crystal, symmetry, system, theory, result
Gd0.5Er0.5VO4, I41/amd, random alloy, DFT-r2SCAN, mixing energy 2.4 meV/atom; interaction parameter 0.057 eV per shared site; net spin moment without the 4f moments of Er 0.00 μB/atom; density 5.75 g/cm³; volume above Vegard's law 0.0 %
(SbxRh1−x)2Se3 (x = 0.9585), "Pnma, orthorhombic", randomly substituted solid solution, r²SCAN+rVV10, mixing energy 5.9 meV/atom; interaction parameter 0.372 eV per shared site; density 5.79 g/cm³; volume above Vegard's law 0.0 %